Computed values

AM05 predicts that Pt2FeMn (I-4m2, No. 119) has a density of states within about 0.2 eV of the Fermi level of 0.787 states/eV per atom, a mean Fermi velocity of 2.933 10⁵ m/s, a spin polarisation near the Fermi level of 56.73 % and a largest spin moment on one atom of 3.281 μB. SOGGA11 gives AlRuSc2 (Fm-3m, No. 225) a density of states within about 0.2 eV of the Fermi level of 0.563 states/eV per atom, a mean Fermi velocity of 4.691 10⁵ m/s, a Drude plasma energy (mean over directions) of 4.314 eV and a resistivity times mean free path, ρλ (mean over directions) of 12.71 10⁻¹⁶ Ω m². DFT-LDA predicts that Co2RuGeSi2 (P4mm, No. 99) has a density of states within about 0.2 eV of the Fermi level of 0.610 states/eV per atom, a largest spin moment on one atom of 0.000 μB and a spin polarisation near the Fermi level of -10.18 %. r2SCAN-L gives AlBNP (Pmm2, No. 25) (-3% (010) biaxial strain, out-of-plane dimension fixed) a density of states within about 0.2 eV of the Fermi level of 0.146 states/eV per atom, an energy relative to the unstrained cell of 24.19 meV/atom and a mean in-plane stress, positive in tension of -11.99 GPa. DFT-LDA predicts that CuTi3 (P4/mmm, No. 123) has a density of states within about 0.2 eV of the Fermi level of 0.933 states/eV per atom and a mean Fermi velocity of 2.113 10⁵ m/s. DFT-LDA gives TiSnTe4 (P2/m, No. 10) (under 1.5 GPa) a density of states within about 0.2 eV of the Fermi level of 0.553 states/eV per atom. HSE06 hybrid DFT gives CoFeMn2Ba2P4 (C222, No. 21) a density of states within about 0.2 eV of the Fermi level of 0.403 states/eV per atom. HSE06 hybrid DFT gives Cd5Ca (P6/mmm, No. 191) a density of states within about 0.2 eV of the Fermi level of 0.386 states/eV per atom. HSE06 hybrid DFT gives ZnNiTe (F-43m, No. 216) a density of states within about 0.2 eV of the Fermi level of 0.175 states/eV per atom and a mean Fermi velocity of 5.087 10⁵ m/s. DFT-LDA predicts that InZnAuY (F-43m, No. 216) (in the ScAuZnIn lattice) has a density of states within about 0.2 eV of the Fermi level of 0.274 states/eV per atom and a mean Fermi velocity of 9.603 10⁵ m/s. DFT-LDA predicts that Ni4CoMn (Pmm2, No. 25) (under 20 GPa) has a density of states within about 0.2 eV of the Fermi level of 1.591 states/eV per atom, a spin polarisation near the Fermi level of -6.19 % and a largest spin moment on one atom of 1.502 μB. HSE06 hybrid DFT gives Ag2YMg (Fm-3m, No. 225) a density of states within about 0.2 eV of the Fermi level of 0.593 states/eV per atom and a mean Fermi velocity of 6.518 10⁵ m/s. r2SCAN meta-GGA gives Ga2PtRh3 (P-3m1, No. 164) (in the Rh3NiGa2 lattice) a density of states within about 0.2 eV of the Fermi level of 0.471 states/eV per atom. r2SCAN meta-GGA gives AlPt6Ge (I-42m, No. 121) a density of states within about 0.2 eV of the Fermi level of 0.495 states/eV per atom. optB88-vdW gives Al3Ni2W (P4/mmm, No. 123) a density of states within about 0.2 eV of the Fermi level of 0.384 states/eV per atom. r2SCAN meta-GGA predicts that Ba2AuSb (P4/mmm) has a density of states within about 0.2 eV of the Fermi level of 0.305 states/eV per atom, a mean Fermi velocity of 5.228 10⁵ m/s and an energy relative to the Fm-3m structure of 98.54 meV/atom.